First-principles data

Crystal	Space group	Functional	Calculated energy gap [eV]
FeOsCl8	C2/c	r2SCAN meta-GGA	0.78